Computed values

Cu2PSe4 in I-42m, I_Se, 1 in every 20 substituted
functional: DFT-r2SCAN
substitution energy: 0.10 eV

Cu2BaP2 in Cmme, As_P (4-fold site), 1 in every 12 substituted
functional: DFT-HSE06
substitution energy: -0.18 eV

SnGe6Si in P3m1, Bi_Ge (site 8 of 12), 1 in every 36 substituted
functional: optB88-vdW
remark: doubtful: it includes the strain energy of another functional's geometry
substitution energy: 1.06 eV

Ag2Al2SSe3 in C2, Te substituting for S, 1 in 4
functional: DFT-r2SCAN
substitution energy: 1.14 eV

Fe4CaSb12 in Im-3, Cd_Sb, 1 in every 24 substituted
functional: DFT-PBEsol
substitution energy: 1.44 eV

Pd5LaCaP2 in P4/mmm, Y_La, 1 in every 4 substituted
functional: DFT-HSE06
substitution energy: 0.10 eV

AlGa3In2As6 in P2, Mg_Ga (site 1 of 2), 1 in every 6 substituted
functional: SOGGA
substitution energy: 0.41 eV

BiLuSr2O6 in R-3, W_Bi, 1 in every 4 substituted
functional: DFT-PBEsol
remark: doubtful: two programs disagree under PBEsol
substitution energy: -4.98 eV